Calculated properties

- TiCu2, (10-10) film, about 7 Å thick: LDA electron work function 5.08 eV